Computed values

| Formula | Symmetry | Functional | Result |
|---|---|---|---|
| HILi₂O | Pnma, orthorhombic | r²SCAN | field gradient Vzz (I) 8.67 ×10²¹ V/m²; field gradient's asymmetry (I) 0.36; quadrupole coupling size (I) 144 MHz; highest NQR line (I) 42.2 MHz |
| Au₃Ba₂In₄Zn | P-4m2, tetragonal | r²SCAN | density 8.82 g/cm³ |